| Compound | System | Theory | Remark | Result |
|---|---|---|---|---|
| a-GaZnO (Ga:Zn = 1:2) | O atom (neighbours Ga at 1.84 Å (which has 4 O), Ga at 1.84 Å (4 O), Ga at 1.96 Å (5 O)), non-defective cell, melt-quench realization 4, spectrum broadened by 1 eV, photon energies calibrated using the experimental ZnO peak | LAK with a full core hole on r²SCAN geometries | not checked against measurements; a learned potential made the glass | peak absorption cross section at the oxygen K edge (1st peak out of 4) 1.18 Mb; maximum cross-section σ_max of O K-edge absorption peak 2 of 4 0.69 Mb; maximum cross-section of the 3rd of 4 peaks in the O K-edge absorption spectrum 0.61 Mb; σ_abs at the 4th of 4 O K-edge maxima 0.60 Mb |
| amorphous InGaZnO4 (cooled at 3 K/ps) | O atom (neighbours Zn at 1.94 Å (which has 4 O), Zn at 2.03 Å (4 O), Zn at 2.11 Å (4 O), In at 2.13 Å (6 O); 3.46 Å from the defect) at an O vacancy (charge +2; the missing O was bonded to 2 In and 2 Zn; nearest metals Zn at 2.1 Å, In at 2.2 Å, In at 2.3 Å, Zn at 2.5 Å and Ga at 2.7 Å), 1 eV broadening, energy scale calibrated to ZnO's measured peak | LAK with a full core hole on r²SCAN geometries | not checked against measurements; a learned potential made the glass; includes a lasting rearrangement of the glass | peak absorption cross section at the oxygen K edge (1st peak out of 3) 1.07 Mb; maximum cross-section σ_max of O K-edge absorption peak 2 of 3 0.87 Mb; maximum cross-section of the 3rd of 3 peaks in the O K-edge absorption spectrum 0.41 Mb |
| a-GaZnO (Ga:Zn = 1:5) | O atom (neighbours Ga at 1.88 Å (which has 4 O), Zn at 1.99 Å (4 O), Zn at 2.00 Å (4 O), Zn at 2.08 Å (5 O)), non-defective cell, melt-quench realization 5, spectrum broadened by 1 eV, photon energies calibrated using the experimental ZnO peak | r²SCAN with half a core hole | not checked against measurements; a learned potential made the glass | peak absorption cross section at the oxygen K edge (1st peak out of 3) 1.26 Mb; maximum cross-section σ_max of O K-edge absorption peak 2 of 3 1.40 Mb; maximum cross-section of the 3rd of 3 peaks in the O K-edge absorption spectrum 0.60 Mb |
| a-InZnO (In:Zn = 2:1) | O atom (neighbours Zn at 1.94 Å (which has 4 O), Zn at 2.05 Å (4 O), In at 2.16 Å (6 O), In at 2.33 Å (6 O)), non-defective cell, melt-quench realization 1, spectrum broadened by 1 eV, photon energies calibrated using the experimental ZnO peak | r²SCAN with half a core hole | not checked against measurements; a learned potential made the glass | peak absorption cross section at the oxygen K edge (1st peak out of 3) 1.22 Mb; maximum cross-section σ_max of O K-edge absorption peak 2 of 3 0.89 Mb; maximum cross-section of the 3rd of 3 peaks in the O K-edge absorption spectrum 0.64 Mb |
| amorphous oxide with a metal composition of In:Ga:Zn = 2:3:1 | O atom (of a hydroxyl; neighbours Ga at 1.88 Å (which has 4 O), In at 2.22 Å (5 O); H at 0.978 Å; 0.98 Å from the defect) at interstitial H (charge +1; as a hydroxyl; nearest metals Ga at 2.3 Å, Zn at 2.5 Å, In at 2.6 Å, Ga at 3.0 Å and In at 3.2 Å), 1 eV line broadening, absolute energy scale set by the measured peak of ZnO | LAK with a full core hole on r²SCAN geometries | not checked against measurements; a learned potential made the glass | peak absorption cross section at the oxygen K edge (1st peak out of 2) 1.53 Mb; maximum cross-section σ_max of O K-edge absorption peak 2 of 2 0.37 Mb |
| a-InGaO (In:Ga = 1:2) | O atom (neighbours Ga at 1.91 Å (which has 4 O), Ga at 1.93 Å (5 O), In at 2.05 Å (5 O); 1.44 Å from the defect) at an O vacancy (charge +2; the missing O was bonded to 1 In and 2 Ga; nearest metals Ga at 1.7 Å, Ga at 2.0 Å, In at 2.5 Å, Ga at 3.0 Å and Ga at 3.0 Å), 1 eV line broadening, absolute energy scale set by the measured peak of ZnO | r²SCAN with a full core hole | not checked against measurements; a learned potential made the glass | peak absorption cross section at the oxygen K edge (1st peak out of 4) 1.24 Mb; maximum cross-section σ_max of O K-edge absorption peak 2 of 4 0.83 Mb; maximum cross-section of the 3rd of 4 peaks in the O K-edge absorption spectrum 0.66 Mb; σ_abs at the 4th of 4 O K-edge maxima 0.43 Mb |
| amorphous In-Ga-Zn oxide (In:Ga:Zn = 3:1:2) | mean spectrum of 8 random O atoms, defect-free, quenched sample 5, 1 eV broadening, energy scale calibrated to ZnO's measured peak | LAK with a full core hole on r²SCAN geometries | not checked against measurements; a learned potential made the glass | peak photoabsorption cross section in the single-peaked O K-edge spectrum 0.92 Mb |
| amorphous oxide with a metal composition of In:Ga:Zn = 10:1:1 | O atom (neighbours In at 2.11 Å (which has 5 O), In at 2.20 Å (5 O), In at 2.21 Å (5 O), In at 2.30 Å (4 O); 2.7 Å from the defect) at an O vacancy (charge 0; the missing O was bonded to 4 In; nearest metals In at 1.5 Å, In at 1.9 Å, In at 2.4 Å, In at 2.6 Å and In at 3.7 Å), 1 eV line broadening, absolute energy scale set by the measured peak of ZnO | r²SCAN with a full core hole | not checked against measurements; a learned potential made the glass; includes a lasting rearrangement of the glass | peak absorption cross section at the oxygen K edge (1st peak out of 2) 1.07 Mb; maximum cross-section σ_max of O K-edge absorption peak 2 of 2 0.72 Mb |
| amorphous In-Ga-Zn oxide (In:Ga:Zn = 4:1:1) | O atom (neighbours In at 2.09 Å (which has 4 O), In at 2.17 Å (6 O), In at 2.19 Å (5 O), In at 2.27 Å (6 O)), defect-free, quenched sample 7, 1 eV broadening, energy scale calibrated to ZnO's measured peak | LAK with a full core hole on r²SCAN geometries | not checked against measurements; a learned potential made the glass | peak absorption cross section at the oxygen K edge (1st peak out of 3) 0.97 Mb; maximum cross-section σ_max of O K-edge absorption peak 2 of 3 0.72 Mb; maximum cross-section of the 3rd of 3 peaks in the O K-edge absorption spectrum 0.70 Mb |
| amorphous In-Ga oxide (In:Ga = 2:1) | O atom (neighbours Ga at 1.82 Å (which has 4 O), In at 2.07 Å (6 O), In at 2.19 Å (5 O)), defect-free, quenched sample 4, rearranged to a lower form, 1 eV broadening, energy scale calibrated to ZnO's measured peak | LAK with a full core hole on r²SCAN geometries | not checked against measurements; a learned potential made the glass | peak absorption cross section at the oxygen K edge (1st peak out of 4) 1.22 Mb; maximum cross-section σ_max of O K-edge absorption peak 2 of 4 0.70 Mb; maximum cross-section of the 3rd of 4 peaks in the O K-edge absorption spectrum 0.69 Mb; σ_abs at the 4th of 4 O K-edge maxima 0.44 Mb |
| a-InZnO (In:Zn = 1:5) | O atom (neighbours Zn at 1.88 Å (which has 4 O), Zn at 1.93 Å (4 O), In at 2.07 Å (5 O); 3.32 Å from the defect) at an O vacancy (charge 0; the missing O was bonded to 3 In; nearest metals In at 1.8 Å, In at 1.9 Å, In at 2.3 Å, Zn at 3.1 Å and Zn at 3.2 Å), 1 eV line broadening, absolute energy scale set by the measured peak of ZnO | r²SCAN with a full core hole | not checked against measurements; a learned potential made the glass | peak absorption cross section at the oxygen K edge (1st peak out of 5) 0.45 Mb; maximum cross-section σ_max of O K-edge absorption peak 2 of 5 0.81 Mb; maximum cross-section of the 3rd of 5 peaks in the O K-edge absorption spectrum 0.71 Mb; σ_abs at the 4th of 5 O K-edge maxima 0.59 Mb; σ_abs at the 5th of 5 O K-edge maxima 0.46 Mb |
| amorphous In-Ga-Zn oxide (In:Ga:Zn = 4:2:3) | O atom (neighbours Ga at 1.82 Å (which has 4 O), Ga at 1.96 Å (5 O), In at 2.09 Å (5 O)), defect-free, quenched sample 5, 1 eV broadening, energy scale calibrated to ZnO's measured peak | r²SCAN with a full core hole | not checked against measurements; a learned potential made the glass | peak absorption cross section at the oxygen K edge (1st peak out of 2) 1.18 Mb; maximum cross-section σ_max of O K-edge absorption peak 2 of 2 0.74 Mb |
| amorphous oxide with a metal composition of In:Ga:Zn = 2:1:2 | O atom (neighbours Ga at 1.83 Å (which has 4 O), Zn at 1.97 Å (3 O), In at 2.13 Å (4 O); 2.75 Å from the defect) at an O vacancy (charge 0; the missing O was bonded to 2 In and 1 Zn; nearest metals In at 1.7 Å, In at 1.9 Å, Zn at 2.0 Å, Zn at 2.9 Å and Ga at 3.6 Å), 1 eV line broadening, absolute energy scale set by the measured peak of ZnO | LAK with a full core hole on r²SCAN geometries | not checked against measurements; a learned potential made the glass | peak absorption cross section at the oxygen K edge (1st peak out of 3) 0.95 Mb; maximum cross-section σ_max of O K-edge absorption peak 2 of 3 1.15 Mb; maximum cross-section of the 3rd of 3 peaks in the O K-edge absorption spectrum 0.36 Mb |
| amorphous-phase Ga2O3 | O atom (neighbours Ga at 1.77 Å (which has 4 O), Ga at 1.78 Å (4 O); 1.89 Å from the defect) at an O vacancy (charge +2; the missing O was bonded to 3 Ga; nearest metals Ga at 2.4 Å, Ga at 2.7 Å, Ga at 2.8 Å, Ga at 3.0 Å and Ga at 3.0 Å), 1 eV line broadening, absolute energy scale set by the measured peak of ZnO | r²SCAN with half a core hole | not checked against measurements; a learned potential made the glass | peak absorption cross section at the oxygen K edge (1st peak out of 5) 0.57 Mb; maximum cross-section σ_max of O K-edge absorption peak 2 of 5 1.11 Mb; maximum cross-section of the 3rd of 5 peaks in the O K-edge absorption spectrum 0.86 Mb; σ_abs at the 4th of 5 O K-edge maxima 0.70 Mb; σ_abs at the 5th of 5 O K-edge maxima 0.53 Mb |
| amorphous In-Zn oxide (In:Zn = 1:2) | O atom (neighbours Zn at 1.94 Å (which has 4 O), Zn at 1.97 Å (3 O), Zn at 2.07 Å (4 O), Zn at 2.17 Å (5 O); 2.73 Å from the defect) at an O vacancy (charge +2; the missing O was bonded to 1 In and 3 Zn; nearest metals Zn at 2.0 Å, Zn at 2.2 Å, In at 2.4 Å, Zn at 2.7 Å and Zn at 3.3 Å), 1 eV broadening, energy scale calibrated to ZnO's measured peak | LAK with a full core hole on r²SCAN geometries | not checked against measurements; a learned potential made the glass; includes a lasting rearrangement of the glass | peak absorption cross section at the oxygen K edge (1st peak out of 3) 0.84 Mb; maximum cross-section σ_max of O K-edge absorption peak 2 of 3 0.56 Mb; maximum cross-section of the 3rd of 3 peaks in the O K-edge absorption spectrum 0.77 Mb |
| a-GaZnO (Ga:Zn = 5:1) | O atom (neighbours Ga at 1.82 Å (which has 4 O), Zn at 1.95 Å (4 O), Zn at 2.01 Å (4 O)), non-defective cell, melt-quench realization 1, spectrum broadened by 1 eV, photon energies calibrated using the experimental ZnO peak | r²SCAN with half a core hole | not checked against measurements; a learned potential made the glass | peak absorption cross section at the oxygen K edge (1st peak out of 4) 0.96 Mb; maximum cross-section σ_max of O K-edge absorption peak 2 of 4 0.84 Mb; maximum cross-section of the 3rd of 4 peaks in the O K-edge absorption spectrum 0.82 Mb; σ_abs at the 4th of 4 O K-edge maxima 0.50 Mb |
| amorphous In-Zn oxide (In:Zn = 1:1) | O atom (neighbours Zn at 1.85 Å (which has 3 O), Zn at 2.01 Å (4 O), Zn at 2.07 Å (4 O), In at 2.09 Å (5 O); 3.67 Å from the defect) at an O vacancy (charge +2; the missing O was bonded to 1 In and 2 Zn; nearest metals Zn at 2.0 Å, In at 2.1 Å, Zn at 2.4 Å, Zn at 3.4 Å and Zn at 3.4 Å), 1 eV broadening, energy scale calibrated to ZnO's measured peak | r²SCAN with half a core hole | not checked against measurements; a learned potential made the glass; includes a lasting rearrangement of the glass | peak absorption cross section at the oxygen K edge (1st peak out of 4) 1.00 Mb; maximum cross-section σ_max of O K-edge absorption peak 2 of 4 1.03 Mb; maximum cross-section of the 3rd of 4 peaks in the O K-edge absorption spectrum 0.56 Mb; σ_abs at the 4th of 4 O K-edge maxima 0.60 Mb |
| a-GaZnO (Ga:Zn = 2:1) | O atom (neighbours Ga at 1.84 Å (which has 5 O), Zn at 1.90 Å (4 O), Zn at 1.93 Å (3 O)), non-defective cell, melt-quench realization 8, spectrum broadened by 1 eV, photon energies calibrated using the experimental ZnO peak | r²SCAN with half a core hole | not checked against measurements; a learned potential made the glass | peak absorption cross section at the oxygen K edge (1st peak out of 2) 1.47 Mb; maximum cross-section σ_max of O K-edge absorption peak 2 of 2 0.48 Mb |
| amorphous In-Ga oxide (In:Ga = 3:1) | mean spectrum of 8 random O atoms, defect-free, quenched sample 8, 1 eV broadening, energy scale calibrated to ZnO's measured peak | r²SCAN with half a core hole | not checked against measurements; a learned potential made the glass | peak absorption cross section at the oxygen K edge (1st peak out of 2) 0.94 Mb; maximum cross-section σ_max of O K-edge absorption peak 2 of 2 0.89 Mb |
| amorphous oxide with a metal composition of In:Ga:Zn = 1:1:2 | O atom (neighbours Ga at 1.82 Å (which has 4 O), Zn at 1.93 Å (4 O), In at 2.04 Å (5 O)), non-defective cell, melt-quench realization 5, spectrum broadened by 1 eV, photon energies calibrated using the experimental ZnO peak | LAK with a full core hole on r²SCAN geometries | not checked against measurements; a learned potential made the glass | peak absorption cross section at the oxygen K edge (1st peak out of 3) 0.80 Mb; maximum cross-section σ_max of O K-edge absorption peak 2 of 3 0.80 Mb; maximum cross-section of the 3rd of 3 peaks in the O K-edge absorption spectrum 0.76 Mb |
| a-GaZnO (Ga:Zn = 1:1) | O atom (neighbours Ga at 1.91 Å (which has 5 O), Zn at 2.01 Å (5 O), Zn at 2.06 Å (4 O), Zn at 2.07 Å (4 O); 2.72 Å from the defect) at an O vacancy (charge 0; the missing O was bonded to 2 Ga and 1 Zn; nearest metals Ga at 1.5 Å, Ga at 1.6 Å, Zn at 2.3 Å, Zn at 3.3 Å and Ga at 3.6 Å), 1 eV line broadening, absolute energy scale set by the measured peak of ZnO | LAK with a full core hole on r²SCAN geometries | not checked against measurements; a learned potential made the glass | peak absorption cross section at the oxygen K edge (1st peak out of 2) 1.23 Mb; maximum cross-section σ_max of O K-edge absorption peak 2 of 2 0.73 Mb |
| amorphous oxide with a metal composition of In:Ga:Zn = 1:1:4 | O atom (neighbours Ga at 1.86 Å (which has 4 O), Zn at 1.93 Å (4 O), In at 2.13 Å (3 O); 2.64 Å from the defect) at an O vacancy (charge 0; the missing O was bonded to 1 In and 2 Zn; nearest metals Zn at 1.6 Å, Zn at 1.7 Å, In at 1.8 Å, Zn at 2.8 Å and In at 3.0 Å), 1 eV line broadening, absolute energy scale set by the measured peak of ZnO | r²SCAN with a full core hole | not checked against measurements; a learned potential made the glass | peak absorption cross section at the oxygen K edge (1st peak out of 2) 1.15 Mb; maximum cross-section σ_max of O K-edge absorption peak 2 of 2 0.41 Mb |
| amorphous oxide with a metal composition of In:Ga:Zn = 2:1:3 | O atom (neighbours Ga at 1.81 Å (which has 4 O), Zn at 2.05 Å (4 O), In at 2.16 Å (6 O)), non-defective cell, melt-quench realization 5, spectrum broadened by 1 eV, photon energies calibrated using the experimental ZnO peak | r²SCAN with a full core hole | not checked against measurements; a learned potential made the glass | peak absorption cross section at the oxygen K edge (1st peak out of 2) 0.96 Mb; maximum cross-section σ_max of O K-edge absorption peak 2 of 2 1.01 Mb |
| amorphous In-Ga oxide (In:Ga = 1:5) | O atom (neighbours Ga at 1.84 Å (which has 4 O), Ga at 1.84 Å (4 O), In at 2.26 Å (6 O)), defect-free, quenched sample 3, 1 eV broadening, energy scale calibrated to ZnO's measured peak | r²SCAN with half a core hole | not checked against measurements; a learned potential made the glass | peak absorption cross section at the oxygen K edge (1st peak out of 2) 1.10 Mb; maximum cross-section σ_max of O K-edge absorption peak 2 of 2 1.14 Mb |